Computed values

With r2SCAN meta-GGA, we obtain for Ba3Sr2Mg2 in R-3m a ħω_p of 1.42 eV, an RMS Fermi velocity of 1.87 ×10⁵ m/s, a ρ·λ of 49.8 ×10⁻¹⁶ Ω m², a smallest intraband plasma frequency of 1.37 eV, a maximum Drude plasma frequency of 1.53 eV and a figure of merit ρλ along the optimal transport axis of 44.6 ×10⁻¹⁶ Ω m². With r2SCAN meta-GGA, we obtain for MgIn2Ga2 in P4/mbm an unscreened Drude plasma frequency ħω_p of 7.96 eV, an unscreened plasma energy (minimum over polarisation directions) of 7.48 eV, an energy of the lowest-lying plasmon of 12.10 eV, a plasmonic quality factor −ε1/ε2 at 633 nm of 1.6, an absorptance averaged over the solar spectrum in the opaque limit of 14 % and a light transmittance τv of a 10 nm layer of 12 %. With r²SCAN+U, we obtain for Li2FeV(PO4)2F2 in P-1 a net spin moment of 0.0 μ_B/atom. Calculations on C3H9F6N3O2V2 in P2221 with HSE06 hybrid DFT yield a theoretical VBM–CBM gap of 4.4 eV.